Computed values

Bi3AsO6 [P-1, no. 2] / r²SCAN / calculated band gap: 2.9 eV
ZnCu2GeO4 [P2/c, no. 13] / HSE / calculated band gap: 2.1 eV